Simulation summary

diffusion of the interstitial B along the (114)[1-10] symmetric tilt grain boundary in C11b WSi2 by RPBE (remark: not checked against measurements) => migration energy barrier in the [1-10] direction 1.59 eV, migration energy barrier in the [22-1] direction 1.59 eV, lowest activation energy for migration along the boundary minus that in the bulk 0.21 eV, migration barrier in the easiest direction minus the bulk's, plus the segregation energy -1.58 eV
NNb2 (No. 162), Mg diffusing interstitially by r²SCAN (remark: not checked against measurements) => activation energy for migration within the (001) plane 1.46 eV, 3D migration barrier 1.54 eV, highest saddle-point energy along the Mg diffusion path relative to bulk Mg 8.05 eV
diffusion of the interstitial O in bulk tetragonal MoSi2 by r²SCAN (remark: this method missed its lab check) => E_mig 0.86 eV
Ti (No. 194), Cr diffusing interstitially by RPBE on r2SCAN geometries (remark: not checked against measurements; a lower path may be missing; activation energies built on it missed their lab check) => diffusion barrier along [001] 0.10 eV
CuAl2 (I4/mcm), Bi migration by the vacancy mechanism, on Al's site, paired with a vacancy of Al by optB86b-vdW on r2SCAN geometries (remark: not checked against measurements; an upper bound; activation energies built on it missed their lab check) => diffusion barrier along [001] 1.06 eV, upper limit of the migration energy within the (110) plane 1.09 eV, upper bound on the 3D migration barrier 1.22 eV, E_saddle,max (solute hops) − E_min (solute–vacancy pair) 0.79 eV
NV2 (No. 162), Mo diffusing interstitially by r²SCAN (remark: not checked against measurements) => activation energy for migration within the (001) plane 1.23 eV, 3D migration barrier 1.55 eV, highest saddle-point energy along the Mo diffusion path relative to bulk Mo 7.65 eV
CNb (No. 225), vacancy-mediated La diffusion, Nb-site substitutional–vacancy pair, vacancy also on the Nb site by RPBE on r2SCAN geometries (remark: not checked against measurements; the ideal crystal is unstable in this method; an upper bound; activation energies built on it missed their lab check) => 3D migration barrier 4.32 eV, E_saddle,max (solute hops) − E_min (solute–vacancy pair) 3.36 eV
ZrC (Fm-3m), Li migration by the vacancy mechanism, on Zr's site, paired with a vacancy of Zr by optB86b-vdW on r2SCAN geometries (remark: not checked against measurements; activation energies built on it missed their lab check) => 3D migration barrier 4.90 eV, E_saddle,max (solute hops) − E_min (solute–vacancy pair) 4.34 eV
diffusion of the pair of substitutional Si and a vacancy on Al sites in bulk L12 Al3Sc by RPBE (remark: not checked against measurements) => E_mig 0.99 eV
diffusion of the O self-interstitial along the (10-14) twin boundary in corundum Al2O3, q = 0 e by HSE (remark: the same calculation in r2SCAN missed its lab check) => migration energy barrier in the [-12-10] direction 2.27 eV, migration energy barrier in the [-2021] direction 2.27 eV, lowest activation energy for migration along the boundary minus that in the bulk 0.78 eV, migration barrier in the easiest direction minus the bulk's, plus the segregation energy -1.34 eV
Ti2N (P42/mnm), Zr migration by the vacancy mechanism, on Ti's site, paired with a vacancy of Ti by r²SCAN (remark: not checked against measurements; activation energies built on it missed their lab check) => diffusion barrier along [001] 2.44 eV, upper bound on the 3D migration barrier 2.48 eV, E_saddle,max (solute hops) − E_min (solute–vacancy pair) 2.08 eV
B2Nb (No. 191), vacancy-mediated Ir diffusion, Nb-site substitutional–vacancy pair, vacancy also on the Nb site by optB86b-vdW on r2SCAN geometries (remark: not checked against measurements; an upper bound; activation energies built on it missed their lab check) => activation energy for migration within the (001) plane 4.51 eV, upper bound on the 3D migration barrier 7.65 eV, E_saddle,max (solute hops) − E_min (solute–vacancy pair) 1.50 eV
Si3Ti5 (No. 193), vacancy-mediated Cd diffusion, Ti-site substitutional–vacancy pair, vacancy also on the Ti site by RPBE on r2SCAN geometries (remark: not checked against measurements; an upper bound; activation energies built on it missed their lab check) => diffusion barrier along [001] 2.55 eV, upper bound on the 3D migration barrier 3.37 eV, E_saddle,max (solute hops) − E_min (solute–vacancy pair) 1.02 eV
NiAl (Pm-3m), K migration by the vacancy mechanism, on Al's site, paired with a vacancy of Al by RPBE on r2SCAN geometries (remark: not checked against measurements; activation energies built on it missed their lab check) => 3D migration barrier 2.27 eV, E_saddle,max (solute hops) − E_min (solute–vacancy pair) 2.27 eV
diffusion of the pair of substitutional S and a vacancy on Al sites along the coincidence interface of Al3Sc(111) with Ti-terminated TiN(111), matched at 1:4 surface cells, rotated by 0°, TiN strained by -3.4% and -3.4% by r²SCAN (remark: this method missed its lab check; an idealized interface) => migration energy barrier in the [10-1] direction 1.43 eV, migration energy barrier in the [-12-1] direction 1.43 eV, lowest activation energy for migration along the boundary minus that in the bulk 0.03 eV, migration barrier in the easiest direction minus the bulk's, plus the segregation energy -0.44 eV
NTa (No. 189), In diffusing interstitially by PBEsol on r2SCAN geometries (remark: not checked against measurements) => diffusion barrier along [001] 2.70 eV, 3D migration barrier 3.24 eV